{"formula": "tetragonal Ti₂ON", "sg": "No. 123", "xc": "PBEsol", "ΔH_f [eV atom⁻¹]": -2.24}
{"formula": "Au3InBiSb", "sg": "Cmmm", "case": "1 + 1 superlattice", "xc": "PBEsol", "volume [Å³/atom]": 23.3}
{"formula": "triclinic Zn₂SiGeP₂Sb₂", "sg": "No. 1", "case": "3 + 3 superlattice", "xc": "r2SCAN", "volume [Å³/atom]": 23.3}
{"formula": "tetragonal InBiV₂O₈", "sg": "No. 82", "case": "1 + 1 superlattice", "xc": "r2SCAN", "volume [Å³/atom]": 11.9}
{"formula": "Hf3Ti3Te4Se2", "sg": "R32", "case": "1 + 1 superlattice", "xc": "WC", "remark": "doubtful: it includes the strain energy of another functional's geometry", "ΔH_f [eV atom⁻¹]": -0.86}
{"formula": "LuKF4", "sg": "P4/mmm", "xc": "PBEsol", "ΔH_f [eV atom⁻¹]": -3.65}
{"formula": "triclinic Ag₂AlFeCl₆I₂", "sg": "No. 1", "case": "1 + 1 superlattice", "xc": "LDA+U", "total magnetic moment per atom [Bohr magnetons per atom]": 0.42}
{"formula": "orthorhombic IrSiP", "sg": "No. 31", "xc": "PET-OMAD-S (machine-learned potential)", "ΔH_f [eV atom⁻¹]": -0.66}
{"formula": "monoclinic Co₂NiPtCu₆", "sg": "No. 6", "xc": "PBEsol", "volume [Å³/atom]": 11.5}
{"formula": "Ba2Au2GaSn", "sg": "P21/c", "case": "2 + 2 superlattice", "xc": "PBEsol", "volume [Å³/atom]": 26.2}
{"formula": "Ti4ZnGaN2", "sg": "P-6m2", "case": "1 + 1 superlattice", "xc": "PET-OMAD-S (machine-learned potential)", "volume [Å³/atom]": 12.7}
{"formula": "Pt6AlGa", "sg": "Fm-3m", "case": "1 + 1 superlattice", "xc": "r2SCAN", "ρ_calc [g/cc]": 17.72, "mean NN distance [angstrom]": 2.758, "cell parameter a [angstrom]": 7.802, "mean interatomic distance between aluminum and its 12 nearest neighbouring atoms [angstrom]": 2.758, "mean interatomic distance between gallium and its 12 nearest neighbouring atoms [angstrom]": 2.758}
{"formula": "tetragonal AlSb", "sg": "No. 136", "xc": "r2SCAN", "ΔH_f [eV atom⁻¹]": -0.18, "expt.": "AlSb (sphalerite, F-43m): formation enthalpy -12.44 kcal/mol (298 K, extrapolated from 800 K with constant ΔCp, solid-electrolyte emf)"}
{"formula": "MgIr2CoC", "sg": "P4/mmm", "xc": "BLYP", "DOS near E_F (about ±0.4 eV) [states/eV per atom]": 0.678, "spin polarization near the Fermi level [%]": -34.11}
{"formula": "cubic Ni₈N", "sg": "No. 225", "xc": "SOGGA", "remark": "doubtful: it includes the strain energy of another functional's geometry", "ΔH_f [eV atom⁻¹]": 0.01}
{"formula": "Li2Se2AsPS2", "sg": "Pm", "case": "1 + 1 superlattice", "xc": "PBEsol", "B_0 [GPa]": 37}
{"formula": "trigonal PdRu", "sg": "No. 164", "case": "2 + 2 superlattice", "xc": "r2SCAN", "volume [Å³/atom]": 14.2}
{"formula": "orthorhombic MnCoGe", "xc": "LDA", "remark": "doubtful: it includes the strain energy of another functional's geometry", "ΔH_f [eV atom⁻¹]": -0.09}
{"formula": "tetragonal Hf₂RhAu₃", "sg": "No. 99", "xc": "rev-vdW-DF2", "theoretical bandgap [eV]": 0.00}
{"formula": "Ag2AlGaO4", "sg": "R-3m", "case": "1 + 1 superlattice", "xc": "vdW-DF2", "remark": "doubtful", "directional harmonic mean hole mass ⟨1/m_h*⟩⁻¹ [m_e]": 0.788}
{"formula": "trigonal YCu₃P₂", "sg": "No. 164", "xc": "HSE06", "DOS near E_F (about ±0.4 eV) [states/eV per atom]": 0.048}
{"formula": "rhombohedral Ba₃Sr₃Sn₂O₂", "sg": "No. 166", "case": "2 + 2 superlattice", "xc": "MACE-MPA-0 (machine-learned potential)", "volume [Å³/atom]": 30.3}
{"formula": "monoclinic TaWAs₂", "sg": "No. 14", "case": "2 + 2 superlattice", "xc": "r2SCAN", "volume [Å³/atom]": 17.1}
{"formula": "orthorhombic ordered Zr₀.₅Ti₀.₅O₂", "sg": "No. 51", "case": "2 + 2 superlattice", "xc": "SCAN+rVV10", "volume [Å³/atom]": 12.8}